Simulation summary

Calculations on a (100)-oriented surface of Au₈Sn in I4/mmm (8.8 Å film) with TASK yield a work function of 4.68 eV.